DFT results

formula & system & method & remark & initial-state ΔBE(O 1s) vs. the O mean in the defect-free film [eV] & O 1s binding energy shift without final-state effects, relative to the same atom in the absence of the defect [eV] \\
\hline
amorphous InGaZnO₄ cooled from the melt at 3 K/ps & O atom (bonded to 2 Ga and 1 Zn; 2.71 Å from the defect) at interstitial H (charge -1; as H on metal; nearest metals Ga at 1.6 Å, In at 2.1 Å, Zn at 2.6 Å, Zn at 3.2 Å and Zn at 3.3 Å) & r²SCAN & not checked against measurements; a learned potential made the glass; usually not the lowest form at this charge; includes a lasting rearrangement of the glass; without the cell's charged background, about 0.2 eV higher per unit of positive charge; with the core hole its sign may differ & -0.08 & -0.22 \\